Calculated properties

1. Zr2AuCu [P4/mmm]: HISS+SOC (remark: doubtful: it relaxed to a cell whose proportions differ from the given one's by over 8%) volume 18.6 Å³/atom
2. W2Co3Al [Cmmm], -1.2% biaxial strain parallel to (001): EAM (force field) (remark: doubtful: it relaxed to a cell whose proportions differ from the given one's by over 8%) lowest optical phonon at the zone centre (negative if imaginary) 49.94 cm⁻¹
3. YTiCu2 [P4/mmm]: HSE12s theoretical band gap 0.00 eV
4. Cs2Sn2O3 [R-3m]: LDA lowest optical phonon at the zone centre (negative if imaginary) 41.64 cm⁻¹
5. Cs3PS3 [R3m]: r²SCAN+D4 static permittivity 8.5
6. zinc-blende InSb [F-43m]: GGA-PBEsol mean lattice thermal conductivity at 300 K 14.02 W/(m K), mean lattice thermal conductivity at 300 K with a single isotope of each element 14.11 W/(m K); vs experiment: thermal conductivity = 17 W/(m K) (zincblende, 298 K)
7. Fr2BaSrF6 [Fm-3m], -1% biaxial strain parallel to (111): PET-MAD-S 1.6 (machine-learned potential) (remark: without LO-TO splitting) top optical phonon 420 cm-1
8. HfW4Se10 [P-3m1]: LDA density of states within about 0.4 eV of the Fermi level 0.460 states/eV per atom